DFT results

Formula & System & Theory & Remark & Result \\
\hline
hydroxyl-covered monoclinic HfO$_{2}$(001) with 7.6 bridged OH groups per nm² & band of the antisymmetric Hf-O stretch of OH bonded to two Hf (4 modes per cell) at the reacting site after the step O-H* + MoO2Cl2 → O-MoO2Cl* + HCl, cell area 1.1 nm² & r²SCAN+rVV10 & such values missed their lab check in r2SCAN+rVV10; the product may have lower forms; less sure, as it couples to atoms that were held & intensity-weighted ⟨ν̃_harm⟩ 519 1/cm; vibrational wavenumber in the harmonic approximation with hydrogen exchanged for deuterium 507 1/cm \\
NH$_{2}$/α-cristobalite SiO$_{2}$(101) with 4.9 Cl nm⁻² & undissociated, 0.61 molecules/nm² & r²SCAN+rVV10 & at best metastable, as a reacted form is lower in r2SCAN+rVV10 & Q$_{Bader}$(adsorbate), net -0.13 e; adsorbate-induced shift of the vacuum level -0.44 eV; absolute net spin population of the adsorbate from Hirshfeld analysis 0.75 Bohr magnetons \\